First-principles data

Task: estimate the HSE06 on r²SCAN geometries result for a Ga atom (neighbours O at 1.83, 1.83 and 1.86 Å; H at 1.67 Å; nearest metal In at 3.02 Å; 1.67 Å from the defect) at an O vacancy holding one H (charge +1; as H on metal; the missing O was bonded to 2 In, 1 Ga and 1 Zn; nearest metals Ga at 1.7 Å, Zn at 2.0 Å, In at 2.6 Å, In at 2.9 Å and Ga at 3.2 Å) in low-density amorphous InGaZnO4 (5.53 g/cm³) (remark: such values missed their lab check; a learned potential made the glass).
Answer: ⁷¹Ga C_Q -16.0 MHz and electric field gradient asymmetry parameter 0.63

Task: estimate the HSE06 on r²SCAN geometries result for a Ga atom (bonded to 4 O; 3.81 Å from the defect) at interstitial H (charge -1; as H on metal; nearest metals Ga at 1.6 Å, Ga at 2.5 Å, Zn at 2.8 Å, Zn at 2.9 Å and Zn at 3.4 Å) in a-InGaZnO (In:Ga:Zn = 1:3:2) (remark: such values missed their lab check; a learned potential made the glass; usually not the lowest form at this charge; includes a lasting rearrangement of the glass).
Answer: ⁷¹Ga C_Q -14.8 MHz

Task: estimate the LAK on r²SCAN geometries result for a Ga atom (bonded to 4 O; 3.95 Å from the defect) at interstitial H (charge -1; as H on metal; nearest metals In at 1.7 Å, Ga at 2.9 Å, In at 3.0 Å, In at 3.4 Å and In at 3.4 Å) in a-InGaZnO (In:Ga:Zn = 3:1:2) (remark: such values missed their lab check; a learned potential made the glass; usually not the lowest form at this charge).
Answer: ⁷¹Ga C_Q -18.4 MHz

Task: estimate the r²SCAN with semicore states result for a Ga atom (bonded to 4 O at 1.76 to 1.91 Å) in amorphous Ga2O3 (defect-free, quenched sample 3) (remark: such values missed their lab check; a learned potential made the glass).
Answer: ⁷¹Ga C_Q 21.9 MHz

Q: What does r2SCAN give for a Ga atom (bonded to 4 O at 1.82 to 1.87 Å) (the lower in coupling of 2 such) in indium gallium oxide (amorphous, 1 In per 5 Ga) (non-defective cell, melt-quench realization 1) (remark: such values missed their lab check; a learned potential made the glass)?
A: The ⁷¹Ga C_Q is -14.0 MHz and the electric field gradient asymmetry parameter is 0.39.

Q: What does LAK on r²SCAN geometries give for a Ga atom (with a share of the trapped electrons; neighbours O at 1.83, 1.92 and 1.93 Å; nearest metal In at 2.58 Å; 2.47 Å from the defect) at interstitial H (charge -1; as a hydroxyl; nearest metals Zn at 2.4 Å, Ga at 2.5 Å, In at 2.5 Å, In at 3.0 Å and Ga at 3.2 Å) in a-InGaZnO (In:Ga:Zn = 2:2:1) (remark: such values missed their lab check; a learned potential made the glass; it may ionize in a larger cell; metals trap two of the electrons, and in HSE06 such forms are almost never as stable as charge +1; the sign means little, as η is near 1)?
A: The ⁷¹Ga C_Q is 23.1 MHz and the electric field gradient asymmetry parameter is 0.85.

Task: estimate the HSE06 on r²SCAN geometries result for a Ga atom (bonded to 4 O; 3.63 Å from the defect) at interstitial H (charge +1; as a hydroxyl; nearest metals Ga at 2.5 Å, Zn at 2.6 Å, Ga at 2.8 Å, Ga at 3.4 Å and Zn at 3.5 Å) in gallium zinc oxide (amorphous, 5 Ga per 1 Zn) (remark: such values missed their lab check; a learned potential made the glass; includes a lasting rearrangement of the glass).
Answer: ⁷¹Ga C_Q 29.6 MHz

Task: estimate the LAK on r²SCAN geometries result for a Ga atom (bonded to 5 O at 1.84 to 2.06 Å) in a-InGaZnO (In:Ga:Zn = 5:1:3) (non-defective cell, melt-quench realization 3) (remark: such values missed their lab check; a learned potential made the glass).
Answer: ⁷¹Ga C_Q -14.6 MHz

Task: estimate the LAK on r²SCAN geometries result for a Ga atom (bonded to 4 O; 2.96 Å from the defect) at interstitial H (charge +1; as a hydroxyl; nearest metals Ga at 2.5 Å, In at 2.7 Å, Zn at 2.7 Å, In at 2.9 Å and Ga at 2.9 Å) in a-InGaZnO (In:Ga:Zn = 1:2:1) (remark: such values missed their lab check; a learned potential made the glass; the sign means little, as η is near 1).
Answer: ⁷¹Ga C_Q 17.0 MHz

Q: What does LAK on r²SCAN geometries give for a Ga atom (with a share of the trapped electrons; neighbours O at 1.82, 1.83 and 1.91 Å; nearest metal Ga at 2.48 Å; 3.33 Å from the defect) at an O vacancy holding one H (charge -1; as H on metal; the missing O was bonded to 1 In, 1 Ga and 1 Zn; nearest metals Zn at 1.9 Å, In at 2.2 Å, Ga at 2.4 Å, Ga at 3.0 Å and Ga at 3.4 Å) in a-InGaZnO (In:Ga:Zn = 2:1:1) (remark: such values missed their lab check; a learned potential made the glass; metals trap two of the electrons, and in HSE06 such forms are almost never as stable as charge +1; includes a lasting rearrangement of the glass; the sign means little, as η is near 1)?
A: The ⁷¹Ga C_Q is 15.3 MHz and the electric field gradient asymmetry parameter is 0.96.

Task: estimate the HSE06 on r²SCAN geometries result for a Ga atom (bonded to 4 O at 1.81 to 1.87 Å) in indium gallium oxide (amorphous, 1 In per 2 Ga) (non-defective cell, melt-quench realization 2) (remark: such values missed their lab check; a learned potential made the glass).
Answer: ⁷¹Ga C_Q 16.8 MHz

Q: What does HSE06 on r²SCAN geometries give for a Ga atom (bonded to 4 O; 3.95 Å from the defect) at an O vacancy holding two H (charge 0; as two H on metals; the missing O was bonded to 3 In; nearest metals In at 2.0 Å, In at 2.2 Å, In at 2.3 Å, Ga at 3.0 Å and Zn at 3.1 Å) in a-InGaZnO (In:Ga:Zn = 4:2:3) (remark: such values missed their lab check; a learned potential made the glass)?
A: The ⁷¹Ga C_Q is 22.5 MHz.

Q: What does r2SCAN give for a Ga atom (bonded to 4 O; 2.82 Å from the defect) at interstitial H (charge -1; as a hydroxyl; nearest metals Zn at 2.5 Å, Zn at 2.6 Å, Zn at 2.7 Å, Ga at 2.8 Å and Ga at 2.8 Å) in a-InGaZnO (In:Ga:Zn = 1:3:6) (remark: such values missed their lab check; a learned potential made the glass; metals trap two of the electrons, and in HSE06 such forms are almost never as stable as charge +1)?
A: The ⁷¹Ga C_Q is 15.5 MHz and the electric field gradient asymmetry parameter is 0.65.

Q: What does LAK on r²SCAN geometries give for a Ga atom (bonded to 5 O; 3.18 Å from the defect) at an O vacancy holding one H (charge +1; as H on metal; the missing O was bonded to 1 In and 2 Ga; nearest metals Ga at 2.0 Å, In at 2.0 Å, Ga at 2.4 Å, Ga at 3.5 Å and Zn at 3.5 Å) in a-InGaZnO (In:Ga:Zn = 2:3:1) (remark: such values missed their lab check; a learned potential made the glass)?
A: The ⁷¹Ga C_Q is -21.2 MHz.

Q: What does r2SCAN give for a Ga atom (bonded to 4 O; to 5 O without the defect; 3.37 Å from the defect) at interstitial H (charge +1; as a hydroxyl; nearest metals Zn at 2.3 Å, Zn at 2.6 Å, Zn at 2.6 Å, In at 2.7 Å and In at 2.8 Å) in a-InGaZnO (In:Ga:Zn = 1:1:2) (remark: such values missed their lab check; a learned potential made the glass)?
A: The ⁷¹Ga C_Q is 18.8 MHz and the electric field gradient asymmetry parameter is 0.17.

Q: What does LAK on r²SCAN geometries give for a Ga atom (bonded to 4 O; 3.67 Å from the defect) at an O vacancy (charge +2; the missing O was bonded to 1 In and 2 Ga; nearest metals Ga at 1.7 Å, Ga at 2.1 Å, In at 2.8 Å, Zn at 3.0 Å and Ga at 3.4 Å) in amorphous In-Ga-Zn oxide (In:Ga:Zn = 1:4:1) (remark: such values missed their lab check; a learned potential made the glass)?
A: The ⁷¹Ga C_Q is -11.2 MHz.

Task: estimate the LAK on r²SCAN geometries result for a Ga atom (bonded to 5 O; to 4 O without the defect; 2.48 Å from the defect) at interstitial H (charge -1; as a hydroxyl; nearest metals Ga at 2.5 Å, Ga at 2.6 Å, Zn at 2.7 Å, Zn at 2.7 Å and Zn at 3.0 Å) in a-InGaZnO (In:Ga:Zn = 2:1:2) (remark: such values missed their lab check; a learned potential made the glass; it may ionize in a larger cell; metals trap two of the electrons, and in HSE06 such forms are almost never as stable as charge +1; includes a lasting rearrangement of the glass).
Answer: ⁷¹Ga C_Q 16.5 MHz

Q: What does r2SCAN give for a Ga atom (bonded to 4 O; 3.09 Å from the defect) at interstitial H (charge +1; as a hydroxyl; nearest metals Zn at 2.5 Å, Zn at 2.7 Å, Zn at 2.8 Å, Ga at 2.8 Å and Ga at 3.1 Å) in gallium zinc oxide (amorphous, 1 Ga per 2 Zn) (remark: such values missed their lab check; a learned potential made the glass; includes a lasting rearrangement of the glass)?
A: The ⁷¹Ga C_Q is -16.4 MHz and the electric field gradient asymmetry parameter is 0.80.

Q: What does r2SCAN give for a Ga atom (bonded to 4 O at 1.82 to 1.93 Å) (the lower in coupling of 2 such) in gallium zinc oxide (amorphous, 2 Ga per 1 Zn) (non-defective cell, melt-quench realization 2) (remark: such values missed their lab check; a learned potential made the glass)?
A: The ⁷¹Ga C_Q is 23.1 MHz and the electric field gradient asymmetry parameter is 0.85.

Task: estimate the r2SCAN result for a Ga atom (bonded to 4 O; to 5 O without the defect; 3.23 Å from the defect) at an O vacancy (charge 0; the missing O was bonded to 4 In; nearest metals In at 1.9 Å, In at 2.1 Å, In at 2.3 Å, In at 3.0 Å and Ga at 3.2 Å) in indium gallium oxide (amorphous, 3 In per 1 Ga) (remark: such values missed their lab check; a learned potential made the glass; it may ionize in a larger cell; the sign means little, as η is near 1).
Answer: ⁷¹Ga C_Q 13.6 MHz and electric field gradient asymmetry parameter 0.97